First-principles data

Crystal & Space group & Case & Functional & Remark & Result \\
\hline
4.9 H atoms nm⁻² on initially bare Si$_{0.5}$Ge$_{0.5}$(100) with p(2×2) buckled dimers & - & surface area of 1.23 nm² per cell & r²SCAN+rVV10 & one random arrangement of the alloy; this method missed its lab check on level shifts & shift of the vacuum level from the unmodified surface (against the potential deep in the slab) -0.23 eV \\
Ni(iPr-amd) adsorbed on Ni/Si-terminated NiSi(010) (axes b < a < c) & - & iPr-amd: N,N'-diisopropylacetamidinate & rev-vdW-DF2 & - & shortest bond from adsorbate Ni to surface Si 2.23 Å; shortest bond from adsorbate Ni to surface Ni 2.44 Å; shortest bond from adsorbate N to surface Ni 2.07 Å; shortest bond from adsorbate N to surface Si 1.84 Å; longest C-C bond length within the adsorbate 1.53 Å; Ni-N bond length within the adsorbate 2.07 Å \\
fluorinated monoclinic HfO2(-111), with 18.3 F per nm² & - & ligand transfer F* + SnCl2 → Cl* + SnFCl, which hands Cl to a top Hf atom (originally bonded to 5 F and 3 O), 1.31 nm² cell & HSE06-D3(BJ)//r²SCAN+rVV10 & not checked against measurements; the product has a lower form; the starting site has a lower form; the surface is metastable, as it has a lower form & reaction energy (from the separated reactants to the separated products) 2.25 eV \\
phosphorus at the [1-10] tilt Σ11 (332) symmetric coincidence-site-lattice grain boundary in FCC Cu & - & interstitial site of lowest energy, 1 impurity atom per 1.20 nm² & r2SCAN & this method missed its lab check & segregation energy from a substitutional site in bulk Cu (negative if bound) -0.49 eV \\
a-Si:H supercell of composition H$_{12}$Si$_{108}$ (hydrogen atomic fraction 10%) & - & reaction Si-H + CH3OH → Si-OCH3 + H2 of one molecule with one Si-H bond, for a typical Si–H bond of 1.5 Å, d(Si–H) = 1.50 Å and d(Si–Si) = 2.38, 2.39, 2.41 Å at the attacked Si, departing H coordinated to 1 Si & PBE0-D3(BJ) on r²SCAN+rVV10 geometries & a learned potential made the glass & theoretical gap of the cell at Γ (before the molecule comes) 2.23 eV; theoretical gap of the cell at Γ (with the molecule beside it, before it reacts) 2.23 eV; theoretical gap of the cell at Γ (at the transition state) 2.29 eV; theoretical gap of the cell at Γ (in the product) 2.25 eV \\
gas-phase protolysis Ir(MeCp)(cod) + N2H4 → Ir(NH2NH)(cod) + MeCpH & - & MeCpH: 1-methylcyclopentadiene, cod: 1,5-cyclooctadiene & PW6B95-D3(BJ)//ωB97X-D3(BJ) & the same calculation in ωB97M-V missed its lab check on activation energies; the saddle lies below the separated products & activation enthalpy at 298 K (from separated reactants, singlet path) 128.1 kJ/mol \\
C in place of Si close to the boundary between the SiO$_2$ film and the 4H-SiC(11-20) substrate & - & 2.3 Å into the 4H-SiC from interface 1, at a site bonded to 4 C, Fermi level at the VBM of 4H-SiC, against graphite and Si & HSE06 & one site in one model; not checked against measurements & formation energy (charge +1) 3.90 eV; formation energy (charge 0) 3.56 eV \\
Ir(acac)3 adsorbed on Ir(211) precovered with 5.5 CH3 per nm² & - & 1.82 nm² cell, acac: acetylacetonate & rev-vdW-DF2 & - & shortest bond from adsorbate C to surface Ir 2.14 Å; shortest bond from adsorbate O to surface Ir 2.11 Å; longest C-C bond length within the adsorbate 1.50 Å; longest Ir-O bond length within the adsorbate 2.04 Å; longest C-O bond length within the adsorbate 1.41 Å \\
layered hexagonal (held flat) GaN with As on 2.08% of the anion sites & - & stress-free, Ga48N47As cell & r2SCAN & not checked against measurements & energy relative to the wurtzite phase 495.6 meV per formula unit \\
ligand exchange [Ru(OH)$_4$(H$_2$O)$_2$] + C$_3$H$_4$O$_4$ → [RuO(C$_3$H$_2$O$_4$)(H$_2$O)$_3$] + 2 H$_2$O in water & - & ligand, in any protonation state: malonate & r²SCAN-D4/SMD//B3LYP-D4 with 12 explicit outer waters & not checked against measurements, and ωB97M-V/SMD's mean absolute error on binding constants is 2.5 log units & log10 of the equilibrium constant at 25 °C 4.7 \\
V_O near the SiO$_2$/GaN interface on the polar faces of GaN & - & 1.2 Å into amorphous SiO$_2$ from interface 1 (Ga face, (0001), of GaN) & HISS & one site in one model; the same calculation in HSE06 missed its lab check & transition level above valence band of GaN (+2/0) 2.90 eV \\
a-InGaZnO (In:Ga:Zn = 1:2:1) & - & Ga atom (bonded to 5 O; 3.01 Å from the defect) at an O vacancy with one H 2.3 Å away (charge -1; as H on metal; the missing O was bonded to 1 In, 2 Ga and 1 Zn; the metals nearest to the vacant site are Ga at 1.6 Å, In at 1.7 Å, Ga at 2.5 Å, Zn at 2.6 Å and In at 3.7 Å) & r2SCAN & not checked against measurements; a learned potential made the glass; metals trap two of the electrons, and in HSE06 such forms are almost never as stable as charge +1; without the cell's charged background, about 0.2 eV higher per unit of positive charge; with the core hole its sign may differ & initial-state Ga 1s binding-energy shift (relative to its element's mean in the defect-free film) -0.07 eV; initial-state Ga 1s binding-energy shift (relative to the same atom without the defect) -0.30 eV \\
amorphous In-Ga-Zn oxide (In:Ga:Zn = 1:4:1) & - & O atom (of a hydroxyl; neighbours Ga at 1.97 Å (which has 5 O), In at 2.15 Å (6 O), Zn at 2.21 Å (5 O); H at 0.997 Å; 1.0 Å from the defect) at interstitial H (charge +1; as a hydroxyl; nearest metals Zn at 2.5 Å, Ga at 2.6 Å, In at 2.6 Å, Ga at 2.8 Å and Ga at 2.8 Å) & LAK with a full core hole on r²SCAN geometries & such values missed their lab check; a learned potential made the glass; includes a lasting rearrangement of the glass & shift of the onset of the O K-edge absorption (relative to the same atom without the defect) 1.43 eV; shift of the centroid of the O K-edge absorption (relative to the same atom without the defect) 1.01 eV \\
isolated Ni(ads) at step B (triangular microfacet) of Ru(0001) & - & - & r²SCAN+rVV10 & this method missed its lab check on metal adatoms; the slab's magnetism may be an artefact & adsorption energy at the step's foot, from the free atom (negative if bound) -4.577 eV \\
wet-etch cleavage of the Si–Sb linkage in SiF$_3$–SbH$_2$ by OH⁻ in aqueous solution, a cluster model for antimony-doped silicon & - & 1 M etchant, 3 more waters treated explicitly, associative channel & PBE0-D3(BJ)/SMD//B3LYP-D4 & this method missed its lab check; no saddle was found, so a constrained structure stands in for it & Gibbs energy of the first transition state relative to the separated reactants (Si-O forms and H transfer, 25 °C) 36.3 kJ/mol \\
unpassivated MgO(100) surface & - & ligand transfer O* + WOF4 → O-WOF3* + F*, which hands F to a top Mg atom (originally bonded to 5 O), surface area of 1.41 nm² per cell & r²SCAN+rVV10 & not checked against measurements; a higher saddle may lie on the way; the saddle may be that of another motion & activation barrier (from the adsorbed state) 2.54 eV; transition-state energy (relative to the separated reactants) -0.39 eV; reverse barrier 0.05 eV \\
substitutional Sn on the Ta site in amorphous Ta$_{40}$W$_{35}$Si$_{25}$ & - & averaged over sites & r2SCAN & a learned potential made the glass & Bader charge of Sn -0.02 e; Bader volume of Sn 17.7 Å³; magnetic moment of Sn 0 μB; distance from Sn to its nearest atom 2.67 Å \\
Rh_i in amorphous Sc$_2$O$_3$ & - & charge state +2, E$_F$ at midgap, averaged over the lowest-energy site of each cell & HSE06 on r²SCAN geometries & not checked against measurements; a learned potential made the glass & solution energy (against a free Rh atom) -2.69 eV \\
amorphous Ga2O3 & - & O atom (bonded to 3 Ga at 1.88 to 1.92 Å), defect-free, quenched sample 6 & r2SCAN & such values missed their lab check; a learned potential made the glass & quadrupole coupling C_Q of ¹⁷O 6.31 MHz; field-gradient asymmetry η 0.21 \\
H/Si(110) at a coverage of one H on every top-layer Si atom & - & etch step (*Si)(*SiH)Si(OH)2 + HF(g) → (*SiH)SiF(OH)2 + *SiH (HF breaking the Si-Si back bond; once the site has reacted with 1 H2O), simulation cell of 1.25 nm² & transition-state theory on HSE06-D3(BJ)//r²SCAN+rVV10 with a CCSD(T) cluster correction & r2SCAN+rVV10 missed its lab check on barriers & log10 of the rate of crossing the barrier in s⁻¹ (from the gas at 1 Torr, per free site, 25 °C) -19.0; log10 of the rate of crossing the barrier in s⁻¹ (from the gas at 1 Torr, per free site, 250 °C) -9.5; log10 of the rate of crossing the barrier in s⁻¹ (from the gas at 1 Torr, per free site, 600 °C) -4.3; log10 of the rate constant of crossing the barrier in s⁻¹ (from the adsorbed state, 25 °C) -16.0; log10 of the rate constant of crossing the barrier in s⁻¹ (from the adsorbed state, 250 °C) -3.5; log10 of the rate constant of crossing the barrier in s⁻¹ (from the adsorbed state, 600 °C) 3.2 \\
gas-phase dissociative ionization e⁻ + SbMe2(NEt2) → SbMe(NEt2)⁺ + CH3 + 2 e⁻ & - & - & B2GP-PLYP-D3(BJ)//ωB97X-D3(BJ) & not checked against measurements & thermochemical threshold energy at 0 K 8.50 eV \\
product-side complex on the gas-phase ligand-exchange pathway from WHCl$_5$ + AlH$_3$ to WH$_2$Cl$_4$ + AlH$_2$Cl & - & spin singlet & ωB97X-D3(BJ) & - & entropy at 298 K and 1 bar relative to the separated reactants -155.4 J/(mol K); Cl-Al distance (additional bond between the two reactants) 2.29 Å; Cl-Al Mayer bond order (additional bond between the two reactants) 0.63; H-H distance (additional bond between the two reactants) 1.37 Å; H-H Mayer bond order (additional bond between the two reactants) 0.12; total Hirshfeld charge on the first reactant's atoms -0.01 e \\
4-atom Nb cluster on the bare α-Al$_2$O$_3$(0001) surface & - & most stable configuration found, no reaction with the surface & r²SCAN+rVV10 & this method missed its lab check; the flat form isn't level & binding energy per atom against isolated adatoms (positive if bound) 1.47 eV; energy to detach one atom as an isolated adatom 2.08 eV; energy per atom relative to the bulk metal 2.11 eV; binding energy per atom against free atoms (positive if bound) 4.65 eV; energy to split into adsorbed clusters of 2 and 2 atoms 3.00 eV \\
Mo3Si & Pm-3n & interstitial Co & RPBE on r²SCAN geometries & not checked against measurements & solution energy (against bulk Co) 4.29 eV \\